{"formula": "BeZn3S4", "sg": "P-43m", "xc": "r2SCAN", "remark": "signs depend on the cell's orientation", "frequency-doubling coefficient d14 [pm/V]": 6.96}
{"formula": "Mg4P6N12Te", "sg": "I-43m", "xc": "r2SCAN", "remark": "signs depend on the cell's orientation", "frequency-doubling coefficient d14 [pm/V]": 2.83}
{"formula": "MgAgAsO4", "sg": "I-4", "xc": "r2SCAN", "remark": "signs depend on the cell's orientation", "frequency-doubling coefficient d14 [pm/V]": 0.63, "frequency-doubling coefficient d31 [pm/V]": -0.49}
{"formula": "GeNF", "sg": "Cmc2_1", "xc": "r2SCAN", "remark": "signs depend on the cell's orientation", "frequency-doubling coefficient d31 [pm/V]": -4.48, "frequency-doubling coefficient d33 [pm/V]": -3.76, "frequency-doubling coefficient d32 [pm/V]": 0.33}
{"formula": "WSe2", "sg": "P-6m2", "xc": "r2SCAN", "remark": "signs depend on the cell's orientation", "frequency-doubling coefficient d22 [pm/V]": 5.70}
{"formula": "Pb2B2O5", "sg": "P1", "xc": "r2SCAN", "remark": "signs depend on the cell's orientation", "frequency-doubling coefficient d23 [pm/V]": 0.89, "frequency-doubling coefficient d32 [pm/V]": -0.68, "frequency-doubling coefficient d11 [pm/V]": -0.54, "frequency-doubling coefficient d22 [pm/V]": -0.06}
{"formula": "Ga2ZnSe2S2", "sg": "P1", "xc": "r2SCAN", "remark": "signs depend on the cell's orientation", "frequency-doubling coefficient d14 [pm/V]": -24.4, "frequency-doubling coefficient d23 [pm/V]": -4.13, "frequency-doubling coefficient d32 [pm/V]": 2.41, "frequency-doubling coefficient d22 [pm/V]": -2.35, "frequency-doubling coefficient d11 [pm/V]": -1.84, "frequency-doubling coefficient d33 [pm/V]": 1.24}
{"formula": "MgTe", "sg": "R3m", "xc": "r2SCAN", "remark": "signs depend on the cell's orientation", "frequency-doubling coefficient d33 [pm/V]": 10.3, "frequency-doubling coefficient d31 [pm/V]": -5.26, "frequency-doubling coefficient d22 [pm/V]": 2.86}
{"formula": "SnZn2SiAs4", "sg": "I-4", "xc": "r2SCAN", "remark": "signs depend on the cell's orientation", "frequency-doubling coefficient d14 [pm/V]": -128, "frequency-doubling coefficient d31 [pm/V]": -24.3}
{"formula": "C9H17NO6", "sg": "P21", "xc": "r2SCAN", "remark": "signs depend on the cell's orientation", "frequency-doubling coefficient d23 [pm/V]": -0.35, "frequency-doubling coefficient d16 [pm/V]": 0.19, "frequency-doubling coefficient d14 [pm/V]": 0.10, "frequency-doubling coefficient d22 [pm/V]": 0.02}
{"formula": "LaSr2F7", "sg": "P3m1", "xc": "r2SCAN", "remark": "signs depend on the cell's orientation", "frequency-doubling coefficient d22 [pm/V]": 0.35, "frequency-doubling coefficient d31 [pm/V]": -0.11, "frequency-doubling coefficient d33 [pm/V]": -0.08}
{"formula": "AuGaS2", "sg": "Cc", "xc": "r2SCAN", "remark": "signs depend on the cell's orientation", "frequency-doubling coefficient d31 [pm/V]": -21.5, "frequency-doubling coefficient d32 [pm/V]": 20.6, "frequency-doubling coefficient d11 [pm/V]": -9.29, "frequency-doubling coefficient d33 [pm/V]": 5.43, "frequency-doubling coefficient d12 [pm/V]": 4.54, "frequency-doubling coefficient d13 [pm/V]": -1.59}